| Compound | Space group | System | Method | Remark | Result |
|---|---|---|---|---|---|
| bare TiN(100) | - | etch step CH3Cl(g) → CH3 (on 1 Ti) + Cl (on 1 Ti) (CH3Cl breaking its C-Cl bond), 1.16 nm² cell | r2SCAN+rVV10 | its electronic state is in doubt | Cl-C separation at the saddle point (bond broken in the reaction) 2.17 angstrom; lower bound on the magnitude of the transition-state imaginary frequency 430 cm^-1 |
| dissociation of adsorbed CH3CH2C into CH3CHC* and H* on Al-terminated Ni2Al3(10-11) | - | - | optB88-vdW//rev-vdW-DF2 | the same calculation in rev-vdW-DF2 missed its lab check | activation energy from the adsorbed reactant 1.10 eV |
| supported W_2 cluster on (2×1) Si(100) with a non-alternating OH/H termination (one of each per dimer, OH on one side of the row only) | - | lowest form found, including any reaction with the surface | DFT (PBEsol) | the same calculation in r2SCAN+rVV10 missed its lab check; may include a change of the surface itself; an atom lies within the surface; the lowest form lies wholly beneath the top layer; it reacts with the surface, and a lower structure may well be missing | binding energy per atom relative to isolated adatoms (positive = bound) 0.33 eV |
| W2C | P-31m, No. 162 | Zn dissolved, rich limits set by the pure elements or spontaneous vacancies, ignoring other compounds | optB86b-vdW on r2SCAN geometries | the same calculation in r2SCAN missed its lab check | activation energy for W-vacancy-mediated diffusion at equilibrium under W-rich conditions, referenced to the most stable site 4.33 eV; equilibrium Ea for W-vacancy-assisted diffusion from the ground-state site, C-rich 4.25 eV |
| pristine ruthenium (0001) substrate | - | C atom (in C7H9Ru; bonded to H, 2 C and Ru; one of 4 alike) of the adsorbed product of the step Ru(EtCp)2 → Ru(EtCp)* + EtCp*, coverage 0.99 per nm² | r2SCAN ΔSCF on r2SCAN+rVV10 geometries | not checked against measurements; the product may have lower forms | core-level C 1s binding-energy shift (relative to C bonded to H, 2 C and Ru in gaseous Ru(EtCp)2, the lower in binding energy of 2 such, after adding the adsorbate-free surface's work function) -0.33 eV; initial-state part of the C 1s shift (relative to C bonded to H, 2 C and Ru in gaseous Ru(EtCp)2, the lower in binding energy of 2 such, after adding the adsorbate-free surface's work function) 1.76 eV; final-state (screening) part of the C 1s shift (relative to C bonded to H, 2 C and Ru in gaseous Ru(EtCp)2, the lower in binding energy of 2 such, after adding the adsorbate-free surface's work function) -2.09 eV |
| ZnO | - | As_{Zn}, net spin 0 μB at charge +3 and 1 μB at charge +2 | HISS | one charge is never the lowest (negative U); such values missed their lab check | reorganisation energy λ for q = +3, starting at the q = +2 equilibrium geometry 1.97 eV; Huang–Rhys factor in charge state +3, starting from the geometry of charge state +2 40; energy of the effective phonon mode at charge +3, 1D configuration coordinate for the +3/+2 transition 48 meV; energy of the effective phonon mode at charge +2, 1D configuration coordinate for the +3/+2 transition 36 meV; luminescence band width at 0 K for capture of a hole by the defect with charge +2 0.71 eV |
| Au | Fm-3m, No. 225 | Ag_Au at the 60° 1/2⟨110⟩ dislocation, Burgers vector 1/2⟨110⟩, line along ⟨110⟩, glide plane (111), one defect per 8.7 Å of line | r2SCAN on PBEsol geometries | this method missed its lab check in other metals; only the best place tried, as it's hardly bound or is repelled | dislocation binding energy Eb (Eb > 0 means attraction) 0.01 eV |
| the reactant complex of the gas-phase oxidative addition Mo(EtCp)2 + CH3CH2I → Mo(C2H5)(EtCp)2I | - | triplet | PBE0-D3(BJ)//ωB97X-D3(BJ) | not checked against measurements | 298 K enthalpy referenced to the isolated reactants -16.6 kJ mol⁻¹ |
| 180°-twisted heterobilayer of MgBr2 atop ZrSe2 with the stacking sequence AbC BaC | - | sites lettered from the bottom, anions in capitals, strained to a common lattice | optB86b-vdW | not checked against measurements; sensitive to the choice of valence shells | stacking energy with respect to AbC AcB 9.32 meV per unit cell; van der Waals gap (distance between facing atomic planes) 3.237 angstrom |
| Ti | P63/mmc | free-standing 0.51 nm thick (10-10) film, 4 atomic layers, both faces Ti-terminated and cut 0.85 Å above the next layer, 300 K, current along [1-210] | PBEsol on rescaled r2SCAN geometries | not checked against measurements; a lower magnetic state may have been missed; functionals differ widely on its moments | G_ball/W (ΔEF = -0.2 eV) 6.71 G₀/nm; G_ball/W (ΔEF = -0.1 eV) 7.00 G₀/nm; G_ball/W (ΔEF = +0.1 eV) 7.46 G₀/nm; G_ball/W (ΔEF = +0.2 eV) 8.68 G₀/nm |
| bare Rh(111) | - | O atom (in C3NiO3; bonded to C; O-C 1.17 Å; one of 2 alike) of the adsorbed product of the step Ni(CO)4 → Ni(CO)3* + CO*, coverage 1.01 per nm² | r2SCAN ΔSCF on r2SCAN+rVV10 geometries | not checked against measurements; the product may have lower forms | O 1s binding energy shift relative to O bonded to C in gas-phase Ni(CO)4 (work function of the adsorbate-free surface added) -3.92 eV; O 1s BE shift, initial-state part (adsorbate-free surface WF added, reference: O bonded to C in gas-phase Ni(CO)4) -0.84 eV; O 1s BE shift due to final-state effects, referenced to O bound to C in Ni(CO)4 vapor (WF of the adsorbate-free surface added to the BE) -3.08 eV |
| formation of Al(CH3)2* and H* from AlH(CH3)2* on the Al/Rh-terminated RhAl(110) slab with Cl preadsorbed at an areal density of 5.9 nm⁻² | - | 1.01 nm² cell | optB88-vdW//rev-vdW-DF2 | the same calculation in rev-vdW-DF2 missed its lab check on clean surfaces' barriers; the layer rearranges into a higher form than its reference, and a lower one may exist; the clean surface's value is doubtful | ΔEa,app (covered − clean), with gas-phase reference states 0.26 eV |